| Crystal | Symmetry | Theory | Shear modulus [GPa] | Young's modulus [GPa] | lab value |
|---|---|---|---|---|---|
| face-centered cubic ruthenium | - | DFT (r2SCAN) | 197 | 494 | Ru (P63/mmc): shear modulus 172 GPa, Young's modulus 422 GPa (annealed) |
| SrBe$_2$N$_2$ | I4/mcm, no. 140 | DFT (r2SCAN) | 75 | 184 | - |
| RbV$_3$O$_8$ | P2$_1$/m, no. 11 | r2SCAN+rVV10 | 23 | 57 | - |
| V$_4$AlC$_3$ MAX phase | - | DFT (r2SCAN) | 178 | 425 | - |